{"compound": "rock-salt barium monoxide", "system": "neutral vacancy on the barium sublattice, 32-atom cell", "method": "LAK", "total spin moment ms of the cell [Bohr magnetons]": 2, "largest atomic spin magnetic moment [Bohr magnetons]": 0.258}